First-principles data

Calculations on the vacancy–Sn complex (Va$_{\mathrm{Ga}}$–Sn$_{\mathrm{Ga}}$) in zinc-blende gallium arsenide (No. 216) (M$_{tot}$ = 1 μ_B at q = -1, M$_{tot}$ = 0 μ_B at q = -2) with HISS + one-dimensional multiphonon theory with HSE06 coupling (remark: from an extrapolated curve; other routes probably dominate; such values missed their lab check badly, and real capture can be far faster) yield a σ$_{n}$(T = 300 K) for direct multiphonon capture of an electron at a defect of charge -1 of 2.7e-21 cm².